Computed values

diamond cubic Si (Fd-3m), Se on Si's site next to interstitial Ni, charge +1, spin 1/2, about Cs symmetry, nucleus: Se with 1 Ni at 2.43 Å and 4 Si at 2.46 to 2.68 Å, part of the defect, 2.49 Å from the atom with the most spin / r²SCAN on HSE06 geometries (remark: probably depends on the cell's size; the isotropic part lacks core polarization; in a test radical the isotropic part was over 25% off the all-electron value) / isotropic ⁷⁷Se hyperfine coupling a 1709 MHz / axial ⁷⁷Se hyperfine coupling b (A∥ = a + 2b) -8.02 MHz